crystal & case & method & remark & ground-state intrinsic atomic orbital (IAO) charge on the oxygen atom [e] \\
\hline
layer of (001)-oriented m-HfO$_{2}$ with an amorphous SiO$_{2}$ underlayer & O atom (bonded to 2 Si at 1.64 to 1.65 Å and 1 Hf at 2.48 Å; 1.7 Å from the defect's centre; 0.7 Å into the amorphous SiO2 from the interface) at an O vacancy (charge +2; 0.2 Å into the monoclinic HfO2 from the interface) in a stack & HSE06 & one small model of the interface; includes a wider rearrangement of the stack; atoms move off their sites; the defect has rebonded away from its first site; not converged with the cell's size & -0.91 \\
Si(110)–SiO$_{2}$ interface & O atom (bonded to 2 Si at 1.63 to 1.64 Å with an angle of 141°; 1.6 Å from the defect's centre; 0.5 Å into the Si from the interface) at a Si vacancy (charge +1; spin moment 1 μB; 1.0 Å into the Si from the interface) in a stack & HSE06 & one small model of the interface; atoms move off their sites & -0.92 \\
HfO2/SiO2 on Si(001) (model 2) & O atom (bonded to 2 Si at 1.62 to 1.64 Å with an angle of 142°; 0.2 Å into the amorphous HfO2 from the SiO2/HfO2 interface nearest the channel's lower face) in a stack & HSE06 & one small model of the interface & -0.93 \\
orthorhombic Hf$_{0.5}$Zr$_{0.5}$O$_{2}$(100)/amorphous SiO$_{2}$ stack & O atom (bonded to 1 H at 0.97 Å, 1 Hf at 2.08 Å and 1 Zr at 2.20 Å; bonded to the added H; 3.2 Å into the orthorhombic Hf0.5Zr0.5O2 from the interface) at interstitial H (charge +1; 2.2 Å into the orthorhombic Hf0.5Zr0.5O2 from the interface) in a stack & HSE06 & one small model of the interface; the alloy is an ordered stand-in & -0.76 \\